LAK on r2SCAN geometries run on diamond (Fd-3m structure) in which thallium substitutes for 1.56% of the carbon atoms (2.8×10²¹ impurities per cubic centimeter), periodic array of neutral dopants, at the undoped r2SCAN lattice, no spin-orbit coupling (remark: not checked against measurements) finished: doping-induced conduction band edge shift ΔE_c for the lowest split level (majority spin) = -0.001 eV, spectral weight of the lowest CBM-derived majority-spin level = 56 %, energy change from undoped to doped crystal for the second-lowest majority-spin sublevel of the conduction band minimum = 0.050 eV, w_2 of the split conduction band minimum (majority spin) = 30 %
LAK on r2SCAN geometries run on crystalline germanium (Fd-3m) with 3.4×10²⁰ cm⁻³ of selenium impurities occupying 0.781% of the lattice sites, periodic array of neutral dopants, at the undoped r2SCAN lattice, no spin-orbit coupling, conduction band edge taken at L (remark: not checked against measurements; its carriers are neither clearly free nor bound) finished: doping-induced conduction band edge shift ΔE_c for the lowest split level (majority spin) = -0.618 eV, spectral weight of the lowest CBM-derived majority-spin level = 9 %, energy change from undoped to doped crystal for the second-lowest majority-spin sublevel of the conduction band minimum = -0.017 eV, w_2 of the split conduction band minimum (majority spin) = 81 %, third-lowest conduction band edge sublevel shift on doping (majority spin) = 0.199 eV, majority-spin spectral weight of the third-lowest split conduction-band-edge level = 9 %
r²SCAN run on SiGe (F-43m) with Se replacing 1.56% of the Si atoms (3.7×10²⁰ cm⁻³), ordered alloy, periodic array of neutral dopants, at the undoped r2SCAN lattice, site symmetry -43m, no spin-orbit coupling (remark: not checked against measurements; its carriers are neither clearly free nor bound; the conduction band edge is ill-defined) finished: shift with doping of the lowest-lying state of the split conduction band minimum (CBM) = -0.206 eV, fraction of conduction-band-edge spectral weight in the lowest of the split levels = 37 %, change in energy on doping of the second-lowest level arising from the conduction band edge splitting = 0.033 eV, spectral weight of the second-lowest level formed by splitting of the conduction band edge E_c = 41 %, change in energy on doping of the third-lowest component of the split conduction band edge = 0.159 eV, share of spectral weight in the third-lowest sublevel of the split CBM = 21 %
HSE06 on r2SCAN geometries run on 4H-SiC (P63mc) with S on 1.56% of the C sites (7.6×10²⁰ cm⁻³), periodic array of neutral dopants, site beside 4 Si (hexagonal), at the undoped r2SCAN lattice, site symmetry m, no spin-orbit coupling (remark: not checked against measurements; another form is close in energy, and other methods may prefer it) finished: shift with doping of the lowest-lying state of the split conduction band minimum (CBM) = -1.144 eV, fraction of conduction-band-edge spectral weight in the lowest of the split levels = 12 %, change in energy on doping of the second-lowest level arising from the conduction band edge splitting = -0.044 eV, spectral weight of the second-lowest level formed by splitting of the conduction band edge E_c = 75 %, change in energy on doping of the third-lowest component of the split conduction band edge = 0.128 eV, share of spectral weight in the third-lowest sublevel of the split CBM = 8 %
LAK on r2SCAN geometries run on crystalline germanium (Fd-3m) with 6.8×10²⁰ cm⁻³ of sulfur impurities occupying 1.56% of the lattice sites, periodic array of neutral dopants, at the undoped r2SCAN lattice, no spin-orbit coupling, conduction band edge taken at L (remark: not checked against measurements; its carriers are neither clearly free nor bound) finished: shift with doping of the lowest-lying state of the split conduction band minimum (CBM) = -0.755 eV, fraction of conduction-band-edge spectral weight in the lowest of the split levels = 12 %, change in energy on doping of the second-lowest level arising from the conduction band edge splitting = -0.035 eV, spectral weight of the second-lowest level formed by splitting of the conduction band edge E_c = 79 %
LAK on r2SCAN geometries run on CdS:In (wurtzite, P63mc) with In_Cd on 6.25% of the Cd sublattice, 1.2×10²¹ cm⁻³, periodic array of neutral dopants, at the undoped r2SCAN+rVV10 lattice, no spin-orbit coupling (remark: not checked against measurements) finished: shift with doping of the lowest-lying state of the split conduction band minimum (CBM) = -0.213 eV, fraction of conduction-band-edge spectral weight in the lowest of the split levels = 91 %, change in energy on doping of the second-lowest level arising from the conduction band edge splitting = 0.904 eV, spectral weight of the second-lowest level formed by splitting of the conduction band edge E_c = 9 %
TASK on r2SCAN geometries run on Sn-substituted AlN (P63mc, Al-site dopant fraction 6.25%, dopant concentration 3.0×10²¹ cm⁻³), periodic array of neutral dopants, at the undoped r2SCAN lattice, no spin-orbit coupling (remark: not checked against measurements; its carriers are neither clearly free nor bound; the conduction band edge is ill-defined) finished: doping-induced shift ΔE of the lowest sublevel of the split CB edge for minority-spin electrons = -1.484 eV, spectral weight of the lowest level of the split conduction band edge (minority spin) = 46 %, doping-induced energy shift of the second-lowest CBM sublevel, minority spin = 0.347 eV, minority-spin spectral weight of the second-lowest level of the split conduction band edge = 40 %, change on doping of the energy of the third-lowest level split off the conduction band edge, minority-spin channel = 1.119 eV, minority-spin spectral weight of the third-lowest level of the split bottom of the conduction band = 8 %
HSE06 on r2SCAN geometries run on GaSb (F-43m) with 6.25% of the Sb atoms replaced by S (1.1×10²¹ cm⁻³), periodic array of neutral dopants, at the undoped r2SCAN+rVV10 lattice, no spin-orbit coupling (remark: not checked against measurements) finished: shift with doping of the lowest-lying state of the split conduction band minimum (CBM) = -0.520 eV, fraction of conduction-band-edge spectral weight in the lowest of the split levels = 79 %, change in energy on doping of the second-lowest level arising from the conduction band edge splitting = 0.796 eV, spectral weight of the second-lowest level formed by splitting of the conduction band edge E_c = 12 %